Simulation summary

At the rev-vdW-DF2 level, CHCO adsorbed on the Rh(111) surface shows a shortest C–Rh bond length between adsorbate and surface of 2.04 Å, a C–H bond length in the adsorbate of 1.10 Å, a C–C bond distance in the adsorbate of 1.45 Å and a C–O bond length in the adsorbate of 1.20 Å.